Simulation summary

According to WC, SrBiCuS2Se (space group Cmcm) has an electron band mass of 0.30 m0.
At the r²SCAN+D4 level, LiSb3O4Br2 (space group Amm2) shows an electron band mass of 0.58 m0.
At the rVV10 level, alpha-dibismuth tritelluride (uniaxially strained by +0.8% along [0001]) (remark: doubtful: the gap is so narrow that the bands may be inverted) shows an electron band mass of 0.08 m0. Experimentally, unstrained Bi2Te3 (tetradymite, R-3m) has an electron mass of 0.58 m_e (density-of-states).
At the SCAN level, CaTlInPbI6 (space group R3) shows an electron band mass of 0.82 m0.
According to TASK, TiHf2S3Se3 (space group R3, no. 146) has an electron band mass of 0.75 m0.
At the DFT-r2SCAN level, Hf2Zr2S7Se (space group P3m1, no. 156) (uniaxially strained by +2% along [0001]) shows an electron band mass of 0.68 m0.
At the GFN1-xTB (tight binding) level, B5PAs4 (space group R3m, no. 160) shows an electron band mass of 0.38 m0.
At the DFT-r2SCAN level, LiAlO2 (space group P63/mmc) (at 4 GPa) shows an electron band mass of 0.53 m0.
At the DFT-r2SCAN level, MgAl2O4 spinel (space group Fd-3m) shows an electron band mass of 0.39 m0.
At the DFT-PBEsol level, Cs2LiYI6 (space group Fm-3m) (+2% uniaxial strain along [110], other dimensions held) shows an electron band mass of 0.87 m0.
According to HISS, C8H6N2O2S4 (space group P-1, no. 2) has an electron band mass of 1.10 m0.
At the rev-vdW-DF2 level, C8H18N2Te4 (space group C2/m, no. 12) (at a pressure of 0.5 GPa) shows an electron band mass of 1.45 m0.
According to MN15-L, Cd2Al2Te5 (space group P-3m1, no. 164) has an electron band mass of 0.26 m0.
At the WC level, KMg4Sb3 (space group R-3m, no. 166) (remark: doubtful) shows an electron band mass of 0.15 m0.
At the TASK level, Sr2MgSe3 (space group P-3m1, no. 164) shows an electron band mass of 0.41 m0.
At the DFT-PBEsol level, CdZn5Se4Te2 (space group P31m, no. 157) ((0001) biaxial strain, ε = -1.6%) shows an electron band mass of 0.09 m0.